Calculated properties

| compound | space group | system | theory | remark | result | experimental value |
|---|---|---|---|---|---|---|
| Ag2F5Li3 | Immm, orthorhombic | - | HSE06 | - | computed min. direct gap 2.946 eV | - |
| Al2Cd3O8Sn | Cm, monoclinic | - | HSE03 | - | computed energy band gap 2.19 eV | - |
| Hf5S6Se2Te2 | Cm, monoclinic | +2% uniaxial strain parallel to [100] | PBE+D3(BJ) | - | volume 24.1 Å³/atom | - |
| CrFe2Hf | P4/mmm, tetragonal | - | r2SCAN | - | average DOS within approximately ±0.2 eV of the Fermi level 0.875 states/eV per atom; mean Fermi velocity ⟨vF⟩ 2.404 10⁵ m/s | - |
| AlCMn3 | Pm-3m, cubic | ferromagnetic (111) planes stacked antiferromagnetically | PBEsol | - | volume 10.7 Å³/atom | - |
| TiMoN2 | P-6 | -1.5% uniaxial strain along [1-100], other dimensions held | PET-OMat-S (machine-learned potential) | - | strain energy 3.203 meV atom⁻¹; axial stress under uniaxial loading (tensile positive) -6.692 GPa | - |
| TaSiC2 | P3m1 | P3m1 order with 38% unlike pairs | PET-OMAD-S (machine-learned potential) | - | bulk modulus K 203 GPa | - |
| CuBiTe2 | R-3m | - | SevenNet-0 (machine-learned potential) | - | E_f -0.11 eV per atom | CuBiTe2 (phase not stated): formation enthalpy -61.3 kJ/mol (298 K, EMF) |
| CaSnO2 | P4mm | - | PBE+D3(BJ) | - | directionally averaged hole effective mass (harmonic mean) 0.989 m_0 | - |
| W2Se3Te | - | sheet, +3% uniaxial strain in its plane, at right angles to a shortest lattice vector | Stillinger-Weber (force field) | - | strain energy 10.04 meV atom⁻¹; uniaxial membrane stress (negative in compression) 3.268 N/m | - |
| Cs2TlBiBr6 | Fm-3m | - | PET-OMAD-S+D3(BJ) (machine-learned potential) | - | volume 38.9 Å³/atom | - |
| PdNi5 | R32 | no spin | PBE | - | energy with respect to the ferromagnetically initialized state 65.73 meV per Ni atom | - |
| NiAgCu2 | P2 | - | SevenNet-0 (machine-learned potential) | - | Hill shear modulus 32.25 GPa; VRH-averaged elastic modulus E 89.34 GPa; ν (Hill average) 0.385; vL (polycrystal) 4.318 km/s; transverse acoustic velocity vT in polycrystalline form 1.866 km/s; Debye temperature derived from elastic moduli 265.8 K | - |
| NbO8TaY2 | Immm, orthorhombic | - | r2SCAN | - | electron effective mass 1.08 m_0 | - |
| NiRuSi2 | P21, monoclinic | -3% uniaxial strain parallel to [001] | PBEsol | - | volume 11.8 Å³/atom | - |
| Cd3MgS2Te2 | P3m1, trigonal | - | PBEsol | doubtful: it includes the strain energy of another functional's geometry | E_f -0.64 eV per atom | - |
| AgAu2CuSn2 | Immm, orthorhombic | ε_biax = -1% in the (010) plane | PBE | - | volume 19.7 Å³/atom | - |
| Co3Ni2Si10 | C2/m, monoclinic | - | r2SCAN | - | distance from cobalt to the closest atom in its first coordination shell 2.272 angstrom; maximum distance from Co to its first-shell neighbors 2.319 angstrom | - |
| InN2Y | P4/mmm, tetragonal | - | PET-OMAD-S (machine-learned potential) | - | E_f -0.82 eV per atom | - |
| CdSeSnTe | R3m, rhombohedral | constrained to the SnGeSeTe lattice | rVV10 | - | computed energy band gap 0.00 eV | - |
| willemite-II N4Si3 | - | +2% uniaxial strain parallel to [001] | PBE0@PBE | - | computed energy band gap 6.21 eV | unstrained N4Si3 (amorphous): band gap 5.0 eV (298 K) |
| Ag2PbSe4Sn | I-4, tetragonal | - | PBE+D3(BJ) | - | electron effective mass 0.39 m_0 | - |
| GeHfO4 | P-4m2, tetragonal | - | PBEsol | doubtful | mean electronic dielectric constant ε∞ 5.784; n∞ (orientational average) 2.405 | - |
| GaTe | - | sheet | PBE | - | computed min. direct gap 1.692 eV | - |